DFT results

Compound, Symmetry, Case, Functional, n-type conductivity mass at 900 K and a doping level of 10²⁰ cm⁻³ [m0], Doping-optimized n-type power factor at 900 K for a 10 fs scattering time [μW/(cm K²)], Maximum n-type power factor along the best axis at 900 K (τ = 10 fs) [μW/(cm K²)], Transport effective mass of holes for p = 10²⁰ cm⁻³ at 900 K [m0], Maximum p-type power factor at 900 K (τ = 10 fs) [μW/(cm K²)], Maximum p-type power factor along the best axis at 900 K (τ = 10 fs) [μW/(cm K²)]
Ru2TiGe, Fm-3m, "temperature: 900, doping: 20", r²SCAN with spin-orbit coupling, 0.98, 89.5, 89.5, 0.27, 23.9, 23.9
RuP3, P-1, "temperature: 900, doping: 20", r²SCAN with spin-orbit coupling, 1.36, 27.8, 50.9, 2.97, 28.6, 42.7